When Mo6PtIr (Pm-3) is calculated with PET-OMAD-S (machine-learned potential), the Hill shear modulus is 96.39 GPa, the isotropic Young's modulus in the Voigt–Reuss–Hill (VRH) scheme is 258.8 GPa, the elastic tensor component C11 is 475.6 GPa, the elastic tensor component C12 is 172.9 GPa, the elastic tensor component C44 is 70.68 GPa and the Hill-averaged Poisson ratio is 0.343.
We ran EAM (force field) on TiPtAuAg (I-4m2) and found that its Hill shear modulus is 32.09 GPa, its isotropic Young's modulus in the Voigt–Reuss–Hill (VRH) scheme is 89.74 GPa, its elastic tensor component C11 is 170.6 GPa, its elastic tensor component C12 is 135.3 GPa, its elastic tensor component C13 is 136.5 GPa and its elastic tensor component C33 is 167.4 GPa.
We ran PET-OMat-S (machine-learned potential) on MgZn3Se4 (Pm) and found that its Hill shear modulus is 23.08 GPa, its isotropic Young's modulus in the Voigt–Reuss–Hill (VRH) scheme is 60.40 GPa, its Hill-averaged Poisson ratio is 0.309, its speed of sound (longitudinal, polycrystalline) is 4.280 km s⁻¹, its transverse sound velocity v_t of the polycrystalline aggregate is 2.252 km s⁻¹ and its elastic Debye temperature θ_D is 258.3 K.
When Zr2ZnGa3 (R-3m) is calculated with PET-MAD-S 1.6 (machine-learned potential), the Hill shear modulus is 83.96 GPa, the isotropic Young's modulus in the Voigt–Reuss–Hill (VRH) scheme is 198.6 GPa, the elastic tensor component C11 is 207.4 GPa, the elastic tensor component C12 is 43.88 GPa, the elastic tensor component C13 is 52.37 GPa and the elastic tensor component C33 is 228.4 GPa.
When Ti3VSi4 (Pmmm) is calculated with PET-OMat-S (machine-learned potential), the Hill shear modulus is 45.29 GPa, the isotropic Young's modulus in the Voigt–Reuss–Hill (VRH) scheme is 122.6 GPa, the Hill-averaged Poisson ratio is 0.354, the speed of sound (longitudinal, polycrystalline) is 6.684 km s⁻¹, the transverse sound velocity v_t of the polycrystalline aggregate is 3.181 km s⁻¹ and the elastic Debye temperature θ_D is 439.6 K.
When Pt10CuNi (Imm2) is calculated with PET-OMat-S (machine-learned potential), the Hill shear modulus is 45.92 GPa, the isotropic Young's modulus in the Voigt–Reuss–Hill (VRH) scheme is 128.9 GPa, the highest zone-center phonon frequency of the computed cell is 183.8 cm⁻¹, the E_mix (ref. Pt5Ni and Pt5Cu, both P-62m) is -0.133 meV per atom, the Hill-averaged Poisson ratio is 0.404 and the speed of sound (longitudinal, polycrystalline) is 3.876 km s⁻¹.
When Sr2CaAlN3 (P4/mmm) is calculated with SevenNet-l3i5 (machine-learned potential), the Hill shear modulus is 29.47 GPa, the isotropic Young's modulus in the Voigt–Reuss–Hill (VRH) scheme is 76.73 GPa, the elastic tensor component C11 is 111.2 GPa, the elastic tensor component C12 is 28.84 GPa, the elastic tensor component C13 is 54.30 GPa and the elastic tensor component C33 is 83.44 GPa.
When Hf2NiS4 (Cm) is calculated with GGA-PBEsol, the Hill shear modulus is 46.02 GPa, the isotropic Young's modulus in the Voigt–Reuss–Hill (VRH) scheme is 116.2 GPa, the highest zone-center phonon frequency of the computed cell is 392.0 cm⁻¹, the Hill-averaged Poisson ratio is 0.263, the speed of sound (longitudinal, polycrystalline) is 4.502 km s⁻¹ and the transverse sound velocity v_t of the polycrystalline aggregate is 2.553 km s⁻¹.